At the HSE06 hybrid DFT level, BaSiGe (P213, #198) shows an energy of formation of -0.44 eV/atom.

According to DFT (PBEsol), Ba5Co5O14 (P-3m1, #164) has an energy of formation of -1.89 eV/atom.

According to HSE06 hybrid DFT, Pd2Ni3GeSi3 (Amm2) (remark: doubtful: it includes the strain energy of another functional's geometry) has an energy of formation of -0.44 eV/atom.

According to DFT (PBEsol), RbIF (I4/mmm) has an energy of formation of -1.87 eV/atom.

According to OFR2, Ba6TiO8 (Fm-3m, #225) (remark: doubtful: it includes the strain energy of another functional's geometry) has an energy of formation of -2.77 eV/atom.

At the HSE06 hybrid DFT level, Pt4Ag2Se5S (Cm, #8) shows an energy of formation of -0.44 eV/atom.

At the DFT (PBEsol) level, BaSrY2O5 (Cm, #8) shows an energy of formation of -3.21 eV/atom.

According to DFT (PBEsol), RbCaCl3 (P4/mbm, #127) has an energy of formation of -2.32 eV/atom.

At the DFT-LDA level, Ba3CaW2O6F8 (P1, #1) (remark: doubtful: it includes the strain energy of another functional's geometry) shows an energy of formation of -3.67 eV/atom.

At the DFT (PBEsol) level, Sn2STe (Pmc21) shows an energy of formation of -0.34 eV/atom.

According to HSE06 hybrid DFT, PtGaSi (P4/nmm, #129) (remark: doubtful: it includes the strain energy of another functional's geometry) has an energy of formation of -0.64 eV/atom.

According to DFT (PBEsol), Ta4AlS8 (F-43m, #216) has an energy of formation of -1.13 eV/atom.

According to DFT-LDA, Ga8N3P3Sb2 (Cm, #8) (remark: doubtful: it includes the strain energy of another functional's geometry) has an energy of formation of -0.17 eV/atom.

At the SevenNet-0 (machine-learned potential) level, Na2TiF6 (P-31m, #162) shows an energy of formation of -3.17 eV/atom.

According to MS-PBEl, Ti2AlN (P63/mmc) (remark: doubtful: it includes the strain energy of another functional's geometry) has an energy of formation of -1.16 eV/atom.

At the r2SCAN meta-GGA level, TiWNi2Si2 (P21/m, #11) shows an energy of formation of -0.62 eV/atom.

According to MS2, CdBe2Se3 (Cc) (remark: doubtful: it includes the strain energy of another functional's geometry) has an energy of formation of -0.76 eV/atom.

According to vdW-DF3-opt1, Zr3PdAu2Zn3 (P-62m, #189) (remark: doubtful: it includes the strain energy of another functional's geometry) has an energy of formation of -0.53 eV/atom.

At the r2SCAN+rVV10 level, a nanosheet of TiSn4S5Se5 (Cm, #8) (1L) shows an energy of formation of -0.61 eV/atom.

According to r2SCAN meta-GGA, La5PSb4 (I4/mmm, #139) has an energy of formation of -1.55 eV/atom.

At the DFT (PBEsol) level, In4TaNb3O16 (C2, #5) shows an energy of formation of -2.34 eV/atom.

At the DFT (PBEsol) level, Y4RuPt3 (P4/mmm, #123) shows an energy of formation of -0.96 eV/atom.

According to r2SCAN meta-GGA, Sc5Bi (Cmmm, #65) has an energy of formation of -0.26 eV/atom.

At the PET-MAD-S 1.6 (machine-learned potential) level, ZrTaN3 (Pnma) shows an energy of formation of -1.53 eV/atom.